PBEsol gives AgCaO2 (C2/m) a ΔHf of -1.7 eV/atom. HSE06 predicts that ordered Mg0.5Cd0.5S (Pna2_1) has a ΔHf of -1.2 eV/atom. MACE-MPA-0 (machine-learned potential) predicts that InNa5O4 (Pmmn) has a ΔHf of -1.5 eV/atom. r2SCAN+D3(BJ) predicts that Ge3Pt5Si2Ti5 (R3m) (remark: doubtful: it includes the strain energy of another functional's geometry) has a ΔHf of -1.0 eV/atom.